[r²SCAN] melt-quenched amorphous InGaZnO₄ (quench rate 3 K/ps), O atom (bonded to 3 In and 1 Ga; 3.76 Å from the defect) at an O vacancy (charge 0; the missing O was bonded to 2 In and 1 Ga; nearest metals Ga at 1.5 Å, In at 1.8 Å, In at 2.4 Å, Zn at 3.2 Å and Zn at 3.2 Å) (remark: not checked against measurements; a learned potential made the glass; with the core hole its sign may differ): initial-state O 1s binding-energy shift (relative to its element's mean in the defect-free film) = 0.81 eV, initial-state O 1s binding-energy shift (relative to the same atom without the defect) = -0.04 eV